DFT results

Compound, System, Theory, Remark, Result
gaseous Co(chd), "name: (1,3-cyclohexadiene)cobalt", ωB97M-V//ωB97X-D3(BJ), not checked against measurements; a ground state's spin is unsure, adiabatic EA 0.49 eV
gaseous TiCl3(OMe), name: trichloro(methoxo)titanium, ωB97M-V//ωB97X-D3(BJ), "not checked against measurements; unsure, as CCSD(T) disagrees", adiabatic EA 2.43 eV; vertical detachment energy of the anion 3.03 eV
gaseous SiBr(OMe)3, name: bromotrimethoxysilane, ωB97M-V//ωB97X-D3(BJ), not checked against measurements; the ion is at best metastable, adiabatic EA -0.50 eV; vertical detachment energy of the anion 1.93 eV
gaseous CF3CH=CHF, "name: (E)-1,3,3,3-tetrafluoropropene", PBE0-D3(BJ)//ωB97X-D3(BJ), this method's mean absolute error is over its lab check's limit; the ion is at best metastable, adiabatic EA -0.29 eV
gaseous RuCpH, name: (cyclopentadienyl)hydridoruthenium, B2GP-PLYP-D3(BJ)//ωB97X-D3(BJ), not checked against measurements; a ground state's spin is unsure; spin-contaminated, adiabatic EA 0.48 eV; vertical detachment energy of the anion 0.70 eV
gaseous tBuSH, name: tert-butanethiol, r2SCAN-D4//ωB97X-D3(BJ), not checked against measurements; the ion is at best metastable, adiabatic electron affinity (optimised anion fragmented but still loosely held together) -0.27 eV; vertical electron detachment energy of the weakly bound anionic fragment complex 2.32 eV
gaseous TaCl3Br, name: bromotrichlorotantalum, CCSD(T)//ωB97X-D3(BJ), not checked against measurements; a ground state's spin is unsure, adiabatic EA 1.91 eV; vertical detachment energy of the anion 2.25 eV
gaseous MgH(NH2), name: amidohydridomagnesium, PBE0-D3(BJ)//ωB97X-D3(BJ), not checked against measurements; the ion is at best metastable, adiabatic EA 0.24 eV; vertical detachment energy of the anion 0.74 eV
gaseous AsH(NHtBu), name: (tert-butylamido)hydridoarsenic, ωB97M-V//ωB97X-D3(BJ), not checked against measurements, adiabatic EA 0.88 eV
gaseous Ta, name: tantalum atom, ωB97M-V//ωB97X-D3(BJ), not checked against measurements; the ion is at best metastable; an atom's spin-orbit lowering may be too small, adiabatic EA -0.22 eV
gaseous Ir(C2H4), name: (ethylene)iridium, PBE0-D3(BJ)//ωB97X-D3(BJ), not checked against measurements; a ground state's spin is unsure, adiabatic EA 0.64 eV; vertical detachment energy of the anion 0.63 eV
gaseous GeMe3Br, name: bromotrimethylgermane, B2GP-PLYP-D3(BJ)//ωB97X-D3(BJ), not checked against measurements; the ion is at best metastable; a dipole-bound anion wouldn't show in this basis, adiabatic electron affinity (optimised anion fragmented but still loosely held together) -0.23 eV
gaseous OAc, name: the neutral radical of the acetato ligand, CCSD(T)//ωB97X-D3(BJ), -, adiabatic EA 3.25 eV
gaseous CH2C≡CH, name: propargyl radical, r2SCAN-D4//ωB97X-D3(BJ), this method's mean absolute error is over its lab check's limit, adiabatic EA 0.80 eV
gaseous Mn(EtCp)2, name: bis(ethylcyclopentadienyl)manganese, r2SCAN-D4//ωB97X-D3(BJ), not checked against measurements; the double hybrid and the other functionals disagree; a ground state's spin is unsure, adiabatic EA 0.75 eV
gaseous IrOCl, name: chlorooxoiridium, CCSD(T)//ωB97X-D3(BJ), not checked against measurements; spin-contaminated; a ground state's spin is unsure, adiabatic EA 2.59 eV